Calculated properties

According to rev-vdW-DF2, the transition state for diffusion of C into the Al-terminated γ-TiAl(110) surface (indices of the four-atom cell, 1.5 C atoms/nm², between its most stable site on the surface and that up to 2.15 Å deep) has a height of C relative to the top atomic plane of the clean surface of -1.75 Å, a C–Al nearest-neighbour distance of 1.94 Å, a C–Ti nearest-neighbour distance of 1.99 Å and a net Bader charge of C of -2.54 e.